Calculated properties

formula & symmetry & system & theory & remark & result \\
\hline
B2 NiAl & Pm-3m & - & DFT (r2SCAN) & - & density of states within about 0.2 eV of the Fermi energy 0.415 states/eV per atom; mean magnitude of the group velocity on the Fermi surface 7.383 10⁵ m/s \\
orthorhombic TaTiSi$_2$(010) & Immm & t$_{film}$ = 6.8 Å & DFT-PBE & - & density of states within about 0.2 eV of the Fermi energy 0.831 states/eV per atom \\
L12 In$_3$Sc(111) & - & t$_{film}$ = 5.1 Å & DFT-PBEsol & doubtful & density of states within about 0.2 eV of the Fermi energy 0.978 states/eV per atom \\
tetragonal NbHf$_4$C$_5$(110) & I4/mmm & t$_{film}$ = 6.9 Å & DFT-PBEsol & - & density of states within about 0.2 eV of the Fermi energy 0.154 states/eV per atom \\
hexagonal CuBaP & P6$_3$/mmc & - & DFT-PBE & - & density of states within about 0.2 eV of the Fermi energy 0.157 states/eV per atom \\
monoclinic TiGeSi(001) & C2/c & t$_{film}$ = 6.5 Å & revPBE & - & density of states within about 0.2 eV of the Fermi energy 0.941 states/eV per atom \\
rhombohedral ordered TiCl$_{1.5}$Br$_{1.5}$ & R3 & 2D form, 2 ML & optB88-vdW & - & density of states within about 0.2 eV of the Fermi energy 0.751 states/eV per atom; spin polarization around the Fermi energy 99.99 %; maximum spin magnetic moment on a single atom 0.914 μB \\
Y2C electride & R-3m & (11-20) surface, 9.0 Å film & DFT (r2SCAN) & - & density of states within about 0.2 eV of the Fermi energy 0.923 states/eV per atom \\
monoclinic Mo$_5$W(100) & C2/m & t$_{film}$ = 3.8 Å & rev-vdW-DF2 & - & density of states within about 0.2 eV of the Fermi energy 1.262 states/eV per atom \\
hexagonal Hf$_2$S (dihafnium sulfide) & P6$_3$/mmc & (10-10) surface, t$_{film}$ = 8.8 Å & revPBE & - & density of states within about 0.2 eV of the Fermi energy 0.884 states/eV per atom \\
monoclinic NiPdSi$_2$ & P2$_1$/m & - & DFT-PBE & - & density of states within about 0.2 eV of the Fermi energy 0.303 states/eV per atom \\
Pb & Fm-3m & (001) surface, 12.3 Å film & DFT-PBEsol & doubtful: the k-mesh, or the interpolation on it, may be too coarse & density of states within about 0.2 eV of the Fermi energy 0.617 states/eV per atom \\
NiAgCu2 & P-3m1 & (10-10) surface, 9.2 Å film & DFT-PBE & - & density of states within about 0.2 eV of the Fermi energy 0.658 states/eV per atom \\
rhombohedral Pb$_2$CGe & R3m & - & DFT-PBEsol & - & density of states within about 0.2 eV of the Fermi energy 0.273 states/eV per atom; mean magnitude of the group velocity on the Fermi surface 5.556 10⁵ m/s \\
rhombohedral TaZrC$_2$(11-20) & R-3m & t$_{film}$ = 8.0 Å & DFT-PBEsol & - & density of states within about 0.2 eV of the Fermi energy 0.295 states/eV per atom \\
trigonal PbCdPd$_4$La$_2$ & P-3m1 & - & DFT-PBEsol & - & density of states within about 0.2 eV of the Fermi energy 0.583 states/eV per atom \\